Computed values

The (11-20) surface of CsRhSe2 [P-3m1] (9.7 Å film) was studied in r²SCAN+D3(BJ)-ATM, where its surface energy equals 0.60 J/m2. Within HSE12, NbO-type tungsten mononitride is found to have a N(E) within ~0.4 eV of E_F of 0.192 states/eV per atom. Within MACE-MPA-0 (machine-learned potential), O(C) (site 1 of 5) in silicon carbide [P3m1] (1 out of 35) is found to have a substitutional energy of -1.23 eV. Cl(I) in CsH2I [Pmmn] (1 out of 8) was studied in PBEsol+D3(BJ) (remark: doubtful: it includes the strain energy of another functional's geometry), where its substitutional energy equals -0.46 eV. Within LDA, a (110) film of CrIr4 (about 8 Å thick ({210} on the underlying cubic axes), with Co for the outermost Ir) is found to have a net magnetic moment μ of 0.33 μ_B/atom. the Al2MoO6(100) surface [P4_2/mnm] (thickness t = 6.7 Å) was studied in PBEsol, where its VBM depth below vacuum equals 7.15 eV. W6PtAl [Pm-3] was studied in N12-SX, where its theoretical VBM–CBM gap equals 0.00 eV. the CaScPt2Ga2(11-20) surface [P-3m1] (thickness t = 8.7 Å) was studied in r²SCAN+SOC, where its N(E) within ~0.2 eV of E_F equals 0.610 states/eV per atom. Within vdW-DF, AlB2-type niobium diboride is found to have a N(E) within ~0.4 eV of E_F of 0.372 states/eV per atom. Within SCAN+rVV10, a neutral Cl-on-As antisite in Ca3AsClBr2 [P4/mmm] (28-atom cell) is found to have a theoretical maximum gap around the Fermi energy of 2.343 eV and a theoretical HOMO-LUMO gap of 0.000 eV. Hf2TaGe2 [P4/mbm] was studied in SevenNet-0 (machine-learned potential), where its lowest optical phonon frequency at Γ (imaginary shown as negative) equals 58.45 cm⁻¹. The (10-10) surface of Zn3Se2Te [P63mc] (3.5 Å film) was studied in MACE-MPA-0 (machine-learned potential), where its surface energy equals 0.18 J/m2.